First-principles data

## CdZn$_{3}$Te$_{4}$ [P$\bar{4}$3m, cubic], point defect Li$_{\mathrm{i}}$
a hydrogen-like model (on r²SCAN+rVV10's band mass) results
remark: a hydrogen-like estimate
DD-RSH-CAM donor transition level below the conduction band minimum: 0.02 eV
deepest defect level from the nearest band edge (DD-RSH-CAM): 0.02 eV

## HgCd$_{4}$S$_{5}$ [R3m, rhombohedral], point defect F$_{\mathrm{i}}$
the study of a defect in DD-RSH-CAM (with r²SCAN+rVV10's lattice and size correction) results
DD-RSH-CAM donor transition level below the conduction band minimum: 1.30 eV
E$_{A}$ − E$_{VBM}$ of the defect (DD-RSH-CAM): 0.72 eV
deepest defect level from the nearest band edge (DD-RSH-CAM): 0.72 eV